Computed values

- Fe4VSc (space group F-43m), W-on-Sc substitution (W_Sc), substitution level 1/4: mBEEF (remark: doubtful: it includes the strain energy of another functional's geometry) substitutional energy 1.77 eV
- L12-ordered PtFe3, Ga-on-Fe substitution (GaFe), substitution level 1/24: r2SCAN (remark: doubtful: the cells may differ in a second way, such as a distortion that only some of them made, so their differences needn't come from the stated change) substitutional energy -0.94 eV
- CuBC4N4 (space group P-43m), Ag-on-Cu substitution (AgCu), substitution level 1/4: N12 substitutional energy 0.85 eV
- Al4Cu2Ti (space group R3m), Zr-on-Ti substitution (ZrTi), substitution level 1/4: PBEsol substitutional energy 0.29 eV
- SnHf2Pb3O9 (space group P3m1), Au-on-Pb substitution (AuPb) (site 3 of 3), substitution level 1/9: r2SCAN substitutional energy 4.46 eV
- bandylite (H4CuBO4Cl), Ge-on-B substitution (GeB), substitution level 1/4: r2SCAN+D3(BJ) substitutional energy 3.08 eV
- La2Pd3ZnSn4 (space group C222), Al substituting for Sn (site 1 of 3), 1 in 12: PBEsol substitutional energy -0.22 eV
- AlAgTe2 (space group I-42d), Lu-on-Ag substitution (LuAg), substitution level 1/10: PBEsol (remark: doubtful) substitutional energy 0.77 eV